chalcopyrite CuGaS₂(110)
functional: the study of adsorption in HSE06 (starting from r2SCAN's structures)
HSE06 adsorption energy of CO: -0.48 eV

CaRh₃B₂(101̄0) (No. 191)
functional: the study of adsorption in HSE06 (starting from r2SCAN's structures)
HSE06 adsorption energy of CO: -2.279 eV

CsZn4As3 (P4/mmm), (001) surface
functional: the study of adsorption in HSE06 (starting from r2SCAN's structures)
HSE06 adsorption energy of CO: -0.09 eV

YInTe₃(201̄) (No. 12), slab: large
functional: the study of adsorption in HSE06 (starting from r2SCAN+rVV10's structures)
HSE06 adsorption energy of CO: -0.04 eV

GaSb₂Te₂Cl₄(101̄) (No. 2)
functional: the study of adsorption in HSE06 (starting from r2SCAN+rVV10's structures)
HSE06 adsorption energy of CO: -0.10 eV

ordered MgTe₀.₇₅Se₀.₂₅(114) (No. 115)
functional: the study of adsorption in HSE06 (starting from r2SCAN+rVV10's structures)
HSE06 adsorption energy of CO: -0.40 eV

KFeF₄(010) (No. 63)
functional: the study of adsorption in HSE06 (starting from r2SCAN's structures)
HSE06 adsorption energy of CO: -0.10 eV

Zn₃BeTe₄(102) (No. 121), slab: large
functional: the study of adsorption in HSE06 (starting from r2SCAN+rVV10's structures)
HSE06 adsorption energy of CO: -0.67 eV

AgZn2InS4 (I-42m), (102) surface, slab: large
functional: the study of adsorption in HSE06 (starting from r2SCAN's structures)
HSE06 adsorption energy of CO: -0.23 eV

AgIn2AsSe2 (I-4m2), (001) surface
functional: the study of adsorption in HSE06 (starting from r2SCAN's structures)
HSE06 adsorption energy of CO: -0.05 eV

ScHfSi2 (Amm2), (001) surface
functional: the study of adsorption in HSE06 (starting from r2SCAN's structures)
HSE06 adsorption energy of CO: -1.791 eV

ScAg₂Cd(110) (No. 225)
functional: the study of adsorption in HSE06 (starting from r2SCAN's structures)
HSE06 adsorption energy of CO: -1.50 eV

Cu₂MgSnTe₄(001) (No. 121)
functional: the study of adsorption in HSE06 (starting from r2SCAN+rVV10's structures)
HSE06 adsorption energy of CO: -0.38 eV

full-Heusler Ru₂NbGa(110)
functional: the study of adsorption in HSE06 (starting from r2SCAN's structures)
HSE06 adsorption energy of CO: -2.33 eV

BeSnP2 (I-42d), (110) surface
functional: the study of adsorption in HSE06 (starting from r2SCAN's structures)
HSE06 adsorption energy of CO: -0.56 eV

CsI5 (Cmcm), (100) surface
functional: the study of adsorption in HSE06 (starting from r2SCAN+rVV10's structures)
HSE06 adsorption energy of CO: -0.11 eV